Calculated properties

Calculations on substitutional Zr on the Sc site in Sc3VO6 (space group R-3, No. 148) (8.33% Zr substitution) with DFT-PBEsol yield a density of states within about 0.4 eV of the Fermi level of 0.361 states/eV per atom, a spin polarisation near the Fermi level of 99.92 %, a net spin moment of the cell of 9 μB and a largest spin moment on one atom of 1.746 μB.
Calculations on RuIr2Co (space group I-4m2, No. 119) with mBEEF yield a density of states within about 0.4 eV of the Fermi level of 1.156 states/eV per atom.